We ran DFT-PBEsol on a neutral Cs interstitial in CsMg4PAs2 (P4/mmm) (32-atom cell, from the pure elements) and found that its E_f is 2.71 eV.
We ran PET-MAD-S 1.6 (machine-learned potential) on a neutral iridium vacancy defect (Vac_Ir) in L12 ScIr3 (supercell of 32 atoms, under scandium-rich conditions) and found that its E_f is 1.27 eV.
We ran r2SCAN+rVV10 on a neutral Se vacancy (site 2 of 3) in Pb4Se3Te (C2/m) (32-atom cell, from the pure elements) and found that its E_f is 2.67 eV.
We ran rSCAN on a neutral tungsten vacancy defect (Vac_W) in cubic HfWCr4 (F-43m, No. 216) (24-atom simulation cell, with respect to the elemental phases) (remark: doubtful: it includes the strain energy of another functional's geometry) and found that its E_f is 4.45 eV.